Simulation summary

r²SCAN+rVV10 predicts that the band of the Sb-H stretch of SbH2 bonded to Ge (2 modes per cell) at the reacting site after the step SbH3(g) → SbH2* + H* (at the two atoms of one dimer (bare Ge and bare Ge)) on Si(001)-(2×1) slab with the remaining surface sites passivated by hydrogen (cell area 2.4 nm²) (remark: the product may have lower forms) has a harmonic wavenumber (intensity-weighted mean) of 1930 cm-1, an anharmonic wavenumber (Morse estimate) of 1857 cm-1 and a harmonic wavenumber with D in place of H of 1370 cm-1.

r²SCAN+rVV10 predicts that the band of the scissor of NH2 bonded to Al (one mode per cell) at the reacting site after the step N-H* + Hf(NEtMe)4 → N-Hf(NEtMe)3* + HNEtMe on AlN(10-10) with 1 ML NH2 atop surface Al and 1 ML H atop surface N (one per site) (cell area 0.9 nm²) (remark: noisy force constants; the product may have lower forms) has a harmonic wavenumber of 1559 cm-1 and a harmonic wavenumber with D in place of H of 1155 cm-1.

r²SCAN gives Na replacing Zn paired with H in an interstitial position in sphalerite (ZnS) (charge 0, C3v symmetry, local vibrational mode: the 6th highest of 8, mostly of atoms other than the defect's H and Na, 2-fold degenerate, in a phonon gap) (remark: its lab check passed, but had no case like this) a harmonic wavenumber of 255 cm-1 and a harmonic wavenumber (D in place of the defect's H) of 246 cm-1.

ωB97X-D3(BJ) predicts that gaseous La(OH) (name: hydroxolanthanum) has a harmonic wavenumber (mode 1 of 4 in ascending order) of 369 cm-1, a harmonic wavenumber (mode 2 of 4 in ascending order) of 375 cm-1, a harmonic wavenumber (mode 3 of 4 in ascending order) of 609 cm-1 and a harmonic wavenumber (mode 4 of 4 in ascending order) of 3965 cm-1.

RPBE at r²SCAN's lattice gives interstitial B in α-quartz SiO2 (P3221) (charge +3, C2 symmetry, local vibrational mode: the highest of 4, in a phonon gap) (remark: its lab check passed, but had no case like this) a harmonic wavenumber of 947 cm-1.

HSE06 at r²SCAN's lattice gives N replacing O paired with Zn on the Ga site in ZnGaInO4 (P2/m) (Ga and Zn ordered in rows, charge +3, C1 symmetry, local vibrational mode: the 3rd highest of 3, mostly of atoms other than the defect's N) (remark: its lab check passed, but had no case like this; may lie within the host's longitudinal optical band) a harmonic wavenumber of 760 cm-1.

r²SCAN+rVV10 predicts that the band of the O-H stretch of OH bonded to Zr (3 modes per cell) on hydroxylated m-ZrO2(-111) with 2.3 terminal OH, 2.3 bridging OH and 2.3 adsorbed H2O per nm² (cell area 1.3 nm²) (remark: such values missed their lab check in r2SCAN+rVV10) has a harmonic wavenumber (intensity-weighted mean) of 3793 cm-1, an anharmonic wavenumber (Morse estimate) of 3606 cm-1 and a harmonic wavenumber with D in place of H of 2760 cm-1.

r²SCAN predicts that C on the Si site paired with H in an interstitial position in 4H-SiC (4H polytype, charge +1, Cs symmetry, local vibrational mode: the highest of 6, mainly a stretch of C-H) has a harmonic wavenumber of 3008 cm-1, a harmonic wavenumber (96-site cell, one k-point) of 2964 cm-1, a harmonic wavenumber (D in place of the defect's H) of 2201 cm-1 and a harmonic wavenumber (¹³C in place of ¹²C at a C 1.09 Å from the defect's H) of 3000 cm-1.

ωB97X-D3(BJ) gives gaseous FeOF (name: fluorooxoiron) (remark: a ground state's spin is unsure) a harmonic wavenumber (mode 1 of 3 in ascending order) of 38 cm-1, a harmonic wavenumber (mode 2 of 3 in ascending order) of 634 cm-1 and a harmonic wavenumber (mode 3 of 3 in ascending order) of 944 cm-1.

r²SCAN+rVV10 gives the band of the N-H stretch of hydrogen-bonded NH bonded to two Si (the lower in wavenumber of 2 such; one mode per cell) on amorphous Si2N2O with 1.7 NH2, 3.4 OH and 3.4 NH per nm² (1.2 nm² cell) (remark: such values missed their lab check in r2SCAN+rVV10; one small patch, and a learned potential made the glass) a harmonic wavenumber of 3402 cm-1 and a harmonic wavenumber with D in place of H of 2490 cm-1.

r²SCAN+rVV10 gives the band of the symmetric Si-C stretch of CH3 bonded to Si (mixed with the skeletal bend at Si bonded to two C, N and O; one mode per cell) at the reacting site after the step O-H* + SiMe2(NMe2)2 → O-SiMe2(NMe2)* + HNMe2 on hydroxylated α-Al2O3(0001), with 15.3 bridging OH per nm² (1.4 nm² cell) (remark: such values missed their lab check in r2SCAN+rVV10; the product may have lower forms) a harmonic wavenumber of 682 cm-1 and a harmonic wavenumber with D in place of H of 603 cm-1.

rev-vdW-DF2 gives the band of the Ge-H stretch of GeH bonded to three Ge (2 modes per cell) at the reacting site after the step AsH3(g) → AsH2* + H* (at two bonded surface atoms (bare Ge and bare Ge)) on otherwise H-covered Ge(110) (1.4 nm² cell) (remark: the product may have lower forms) a harmonic wavenumber (intensity-weighted mean) of 1950 cm-1.